Calculated properties

three-Hf-backed O dangling-bond trap near the amorphous HfO2/single-layer WS2 interface, 1.8 Å into the amorphous HfO2 from interface 1, total charge 0, reaction: O-H + H′2 → O-H′ + HH′
functional: RPBE
remark: one path at one site in one model; an end point may not be fully relaxed; the path dips below its end; not checked against measurements
energy of the final state relative to the neutral passivated site alone and H2 in the gas: 0.43 eV